DFT results

We ran r²SCAN+rVV10//rev-vdW-DF2 on SiH$_3$SiH$_2$/Mo(111) (remark: the same calculation in rev-vdW-DF2 missed its lab check; some starts fell apart, so it may be short-lived) and found that its E$_f$ (vs. SiH$_4$(g), H$_2$(g)) is -3.29 eV.
We ran r²SCAN+rVV10//rev-vdW-DF2 on acac adsorbed on Ru(10-11) (acac: acetylacetonate) (remark: the same calculation in rev-vdW-DF2 missed its lab check) and found that its ΔE$_f$ (vs. CH$_4$(g), H$_2$O(g), H$_2$(g)) is 3.27 eV.
We ran HSE06 (relaxed in HSE06) on chlorine substituting for oxygen in amorphous InGaZnO$_4$ with a low density of 5.24 g/cm³ (mean over sites, E$_F$ = E$_c$, versus ½Cl$_2$ and ½O$_2$) (remark: a learned potential made the glass; not checked against measurements; some of its traps are shallow in r2SCAN, and may ionise in a larger cell) and found that its formation energy at charge -1 is 2.45 eV.
When Rh(C2H4)2 adsorbed on Al/Rh-terminated RhAl(110) is calculated with r²SCAN+rVV10//rev-vdW-DF2 (remark: the same calculation in rev-vdW-DF2 missed its lab check), the E$_f$ [reference phases: Rh(s), CH$_4$(g), H$_2$(g)] is 3.44 eV.
When cyclic C(CF$_3$)CHC(CF$_3$)OSiO adsorbed on the Ir(211) surface is calculated with rev-vdW-DF2 (remark: this method missed its lab check), the ΔE$_f$ (references: HF(g), CH$_4$(g), H$_2$O(g), SiH$_4$(g), H$_2$(g)) is 4.92 eV.
When CHCHCHCHC adsorbed on Rh(111) is calculated with optB88-vdW//rev-vdW-DF2 (remark: the same calculation in rev-vdW-DF2 missed its lab check), the E$_f$ (vs. CH$_4$(g), H$_2$(g)) is 4.39 eV.
We ran HISS on an N vacancy close to the interface between SiO$_2$ and the underlying Si$_3$N$_4$ (a-Si$_3$N$_4$, 3.6 Å from interface 2, 3-Si-bonded site, E$_F$ at a-Si$_3$N$_4$ VBM, chemical potential from the N$_2$ molecule) (remark: one site in one model; not checked against measurements) and found that its formation energy of the defect with charge q = 0 is 4.40 eV, its formation energy of the defect with charge q = -1 is 7.99 eV and its formation energy of the defect with charge q = -2 is 12.39 eV.
When Mo(NH$_3$)(CO)$_3$ adsorbed on the Mo/N-terminated (001) surface of β-Mo$_2$N is calculated with r²SCAN+rVV10//rev-vdW-DF2 (remark: the same calculation in rev-vdW-DF2 missed its lab check), the formation energy (reference states: Mo(s), CH$_4$(g), H$_2$O(g), NH$_3$(g), H$_2$(g)) is 2.83 eV.
We ran optB88-vdW//rev-vdW-DF2 on CHCCH* on Si-terminated CoSi$_2$(111) (remark: the same calculation in rev-vdW-DF2 missed its lab check) and found that its E$_f$ (vs. CH$_4$(g), H$_2$(g)) is 4.26 eV.
When CN adsorbed on Al/Ni-terminated NiAl(110) precovered with 10.7 O per nm² (0.94 nm² cell) is calculated with RPBE//rev-vdW-DF2 (remark: the same calculation in rev-vdW-DF2 missed its lab check on clean surfaces; the surface itself rearranges), the ΔE$_f$ (vs. CH$_4$(g), NH$_3$(g), H$_2$(g)) is 3.22 eV and the shift in adsorption energy vs. the clean surface (positive if weaker) is 0.25 eV.
When Ta(CH$_3$CH(CH$_2$)CH$_3$)I4 adsorbed on a (110)-oriented, aluminum-terminated Al$_3$Ta substrate is calculated with optB88-vdW//rev-vdW-DF2 (remark: the same calculation in rev-vdW-DF2 missed its lab check; some starts fell apart, so it may be short-lived), the formation energy taking Ta(s), CH$_4$(g), HI(g) and H$_2$(g) as the reference states is -2.74 eV.
We ran r2SCAN meta-GGA on interstitial oxygen in amorphous indium gallium zinc oxide (In:Ga:Zn = 1:3:6) (at a site where it rests at charge 0 as a peroxide ion, with O bonded to Ga at 1.94 Å, Ga at 1.97 Å, Zn at 2.35 Å, and O bonded to Zn at 2.06 Å, Zn at 2.32 Å, Zn at 2.49 Å, Fermi level at the conduction band minimum, against ½O2) (remark: a learned potential made the glass; not checked against measurements, and a related check on crystals missed; one site in one model; the holes would rather be in the valence band) and found that its formation energy at charge 0 is 0.97 eV.
We ran r²SCAN+rVV10//rev-vdW-DF2 on Ti(CH3NCH2)(N(CH3)2)2Cp adsorbed on Si-terminated C49-TiSi2(021) (axes a < c < b) (remark: the same calculation in rev-vdW-DF2 missed its lab check) and found that its formation energy taking Ti(s), CH$_4$(g), NH$_3$(g) and H$_2$(g) as the reference states is 9.35 eV.
When interstitial fluorine in amorphous indium gallium zinc oxide (In:Ga:Zn = 2:1:1) (fluoride site in the -1 state, F bound to 2 In (2.14, 2.22 Å), E$_F$ at the CB edge, ref. ½F$_2$) is calculated with HSE06 (relaxed in HSE06) (remark: a learned potential made the glass; not checked against measurements; one site in one model), the formation energy at charge -1 is -3.26 eV.
When CHCHO adsorbed on W(110) is calculated with RPBE//rev-vdW-DF2 (remark: the same calculation in rev-vdW-DF2 missed its lab check), the ΔE$_f$ (vs. CH$_4$(g), H$_2$O(g), H$_2$(g)) is 1.86 eV.
When adsorbed SiF$_2$N(CH$_3$)$_2$ on the Si-terminated (011) facet of PtSi (axes chosen so that b < a < c) is calculated with r²SCAN+rVV10//rev-vdW-DF2 (remark: the same calculation in rev-vdW-DF2 missed its lab check), the ΔE$_f$ (references: CH$_4$(g), NH$_3$(g), SiH$_4$(g), HF(g), H$_2$(g)) is -2.96 eV.
We ran optB88-vdW//rev-vdW-DF2 on the NH$_2$ adsorbate on the Co/Si-terminated CoSi(100) facet (remark: the same calculation in rev-vdW-DF2 missed its lab check) and found that its E$_f$ (vs. NH$_3$(g), H$_2$(g)) is -0.96 eV.
When a substitutional nitrogen impurity (N_O) in an amorphous oxide of In and Zn in the atomic ratio 2:1 (at an O site originally bonded to Zn at 1.87 Å, In at 2.04 Å, Zn at 2.05 Å, Fermi level at the conduction band minimum, against ½N2 and ½O2) is calculated with HSE06 (relaxed in HSE06) (remark: a learned potential made the glass; not checked against measurements, and a related check on crystals missed; one site in one model), the formation energy at charge +1 is 4.74 eV, the formation energy at charge 0 is 4.46 eV and the formation energy at charge -1 is 4.35 eV.
When interstitial O in amorphous In-Zn oxide (In:Zn = 5:1) (at a site where it rests at charge 0 as a peroxide ion, with O bonded to In at 2.24 Å, In at 2.26 Å, In at 2.48 Å, and O bonded to Zn at 1.99 Å, In at 2.16 Å, In at 2.47 Å, Fermi level at the conduction band minimum, against ½O2) is calculated with HSE06 hybrid DFT (remark: a learned potential made the glass; not checked against measurements, and a related check on crystals missed; a single hole may be bound too weakly; one site in one model; a lower form of another sort isn't counted), the formation energy at charge -1 is 0.66 eV.
We ran rev-vdW-DF2 on AlCpI adsorbed on Al/Ir-terminated IrAl(110) (remark: this method missed its lab check) and found that its formation energy taking Al(s), CH$_4$(g), HI(g) and H$_2$(g) as the reference states is 1.60 eV.
When CHC adsorbed on Ru/Si-terminated CsCl-type RuSi(110) is calculated with optB88-vdW//rev-vdW-DF2 (remark: the same calculation in rev-vdW-DF2 missed its lab check), the E$_f$ (vs. CH$_4$(g), H$_2$(g)) is 3.30 eV.
When interstitial O in amorphous In-Ga-Zn oxide (In:Ga:Zn = 4:1:1) (at a site where it rests at charge 0 as a peroxide ion, with O bonded to In at 2.16 Å, In at 2.18 Å, and O bonded to Zn at 2.07 Å, In at 2.32 Å, In at 2.40 Å, Fermi level at the conduction band minimum, against ½O2) is calculated with r2SCAN meta-GGA (remark: a learned potential made the glass; not checked against measurements, and a related check on crystals missed; a single hole may be bound too weakly; one site in one model), the formation energy at charge -1 is 0.02 eV.